Task: estimate the DFT (PBEsol) result for RuAl (R-3m).
Answer: density of states N(E) averaged over approximately E<sub>F</sub> ± 0.2 eV 0.727 states/eV per atom, average Fermi velocity 4.298 10⁵ m/s and energy difference ΔE with respect to the P213 phase 115.7 meV atom⁻¹

Task: estimate the DFT (PBE) result for CoNiCu (Imm2) (+3% biaxial strain in the (100) plane).
Answer: density of states N(E) averaged over approximately E<sub>F</sub> ± 0.2 eV 1.158 states/eV per atom, average Fermi velocity 2.396 10⁵ m/s, spin polarization P close to the Fermi level -72.97 % and maximum site-projected spin moment 1.723 Bohr magnetons

Task: estimate the DFT (PBE) result for Sr<sub>2</sub>NbTiO<sub>6</sub> (P4/mmm) ((001) biaxial strain, ε = +4.5%).
Answer: density of states N(E) averaged over approximately E<sub>F</sub> ± 0.2 eV 0.234 states/eV per atom

Q: What does LAK give for Mg<sub>2</sub>Pb (P-3m1)?
A: The density of states N(E) averaged over approximately E<sub>F</sub> ± 0.2 eV is 0.338 states/eV per atom.